Calculated properties

Q: What does rev-vdW-DF2 give for CHC on I/Rh(111) at an I precoverage of 3.0 atoms/nm² (1.01 nm² surface supercell)?
A: The shortest bond from adsorbate C to surface Rh is 1.95 Å, the C-C bond length within the adsorbate is 1.40 Å and the C-H bond length within the adsorbate is 1.09 Å.

Task: estimate the rev-vdW-DF2 result for CH3CH2CH2CH2* on Al/Rh-terminated RhAl(110).
Answer: shortest bond from adsorbate C to surface Rh 2.21 Å, shortest bond from adsorbate H to surface Rh 2.01 Å and longest C-C bond length within the adsorbate 1.53 Å